Computed values

| Compound | Symmetry | System | Theory | Remark | Result | experiment |
|---|---|---|---|---|---|---|
| ZnMnGeO4 | Pnma | - | DFT-HSE06 | - | ε_inf 3.50; lowest zone-center optical phonon frequency 36 1/cm; wavenumber of the highest vibrational mode at the Brillouin zone center with TO–LO splitting 834 1/cm | - |
| VAl2O5 (011) | Cmcm | - | r2SCAN+U+rVV10 | - | E_vac − E_VBM 5.3 eV | - |
| GaZnTi2 (100) | P4/mmm | - | DFT-r2SCAN | - | γ_surf 1.7 J/m² | - |
| GaInN2 | Pmc21 | - | HSE06 with spin-orbit coupling where it matters, at 300 K | - | hole density-of-states effective mass (HSE06) 1.17 m0 | - |
| AlCa3N3 | P21/c | - | r2SCAN+rVV10 | - | ρ_calc 3.11 g/cm^3; formation energy with respect to competing phases -13 meV atom⁻¹; cohesive energy 4.80 eV per atom | density = 2.993 g/cm³ (monoclinic, single crystal, calculated from X-ray cell) |
| elpasolite GdNaCs2Br6 | - | - | an estimate of Ce³⁺'s light (r2SCAN+U ΔSCF and a learned potential's force constants) | - | estimated Ce³⁺ Stokes shift 0.09 eV; estimated FWHM of each of the two Ce³⁺ emission bands at 300 K 118 meV | - |
| TiSn2O4 | P42/mbc | - | DFT-HSE06 | - | E_f -2.1 eV per atom | - |
| La5Ge3N (100) | Pnma | - | r2SCAN+rVV10 | - | γ_surf 1.1 J/m² | - |
| ZnDyPO | R-3m | - | DFT-r2SCAN | - | E_f -2.1 eV per atom | - |
| Co2MoTa3 | Fmm2 | - | DFT-r2SCAN | - | minimum site-exchange energy of two unlike atoms -0.03 eV | - |
| YSb3Te6 | P21/m | - | G0W0@r2SCAN (with r2SCAN's spin-orbit coupling added) | - | calculated minimum direct band gap (G0W0+SOC) 0.77 eV; smallest vertical gap minus band gap by single-shot GW including spin-orbit effects 0.15 eV | - |
| Y2FeCrO6 | P21/c | - | DFT-r2SCAN | - | magnetic moment 0.0 μ_B/atom | - |
| ZnAu3La2 | Fmmm | neutral vacant Zn site | DFT-r2SCAN | - | net moment change per monovacancy (ΔM_vac) 0.00 μ_B | - |
| Cd4MgTe5 | I-4m2 | - | r2SCAN+rVV10 | - | Eb (hydrogenic donor) 17.9 meV; donor Bohr radius 41.6 angstrom; total (electronic + ionic) dielectric constant ε0 for screening of a point charge 9.7 | - |
| β-Cu3Ti | - | - | DFT-r2SCAN | - | average energy of a set of vacancies 1.41 eV | - |
| α-MnMoO4 | C2/m | (001) surface | r2SCAN+U | - | γ_surf 0.4 J/m² | - |
| CaZn2P2O8 | P-1 | - | an estimate of Ce³⁺'s light (r2SCAN+U ΔSCF and a learned potential's force constants, scaled to measurement) | - | estimated Eem (Ce³⁺, 5d→4f) 3.66 eV | - |
| ZnCuMg (001) | Imma | - | DFT-r2SCAN | - | WF 4.1 eV | - |
| Ca4Pd3Cu | Pmm2 | interstitial C | DFT-r2SCAN | - | single-atom carbon binding energy in the host -1.78 eV; effective volume of one added carbon atom 0.5 Å³; M_tot(host cell + one C atom) − M_tot(host cell) 0.00 μ_B | - |
| trigonal Ti5Na4O12 | - | - | DFT-HSE06 | - | calculated Eg^dir 4.26 eV | - |
| CsClF2 | R-3m | - | r2SCAN+rVV10 | - | E_f -1.9 eV per atom | - |
| AgRhTe4 | P21/c | slab: large | RPBE | +1.07 eV on another face | *OH adsorption energy ΔE from RPBE 0.81 eV | - |
| Zn2NiTi3 | P4mm | - | r2SCAN+rVV10 | - | magnetic moment 0.0 μ_B/atom | - |
| MnPrGe (001) | P4/nmm | - | DFT-r2SCAN | - | WF 2.5 eV | - |